First-principles data

Q: What does DFT-PBEsol give for As3 Sb1 Si2 Zn2 [C2]?
A: The K_0 is 69 GPa.

Task: estimate the PET-MAD-S 1.6 (machine-learned potential) result for Rb3WO3F3 [R3].
Answer: K_0 36 GPa

Q: What does DFT-PBEsol give for Ta2 W7 [P-3m1]?
A: The K_0 is 299 GPa.

Task: estimate the SevenNet-0 (machine-learned potential) result for Ge2 Ir1 La1 Pd1 [I-4m2].
Answer: K_0 111 GPa

Task: estimate the DFT-PBEsol result for O3 Pt1 Sr1 [P6_322].
Answer: K_0 98 GPa

Q: What does DFT (r2SCAN) give for Ca3 Se2 Te1 [P-3m1]?
A: The K_0 is 47 GPa.

Q: What does PET-OMat-S+D3(BJ) (machine-learned potential) give for Bi1 Ca1 I1 Mg1 [R-3m]?
A: The K_0 is 23 GPa.

Q: What does MACE-MPA-0 (machine-learned potential) give for KAuO [I4/mmm]?
A: The K_0 is 32 GPa.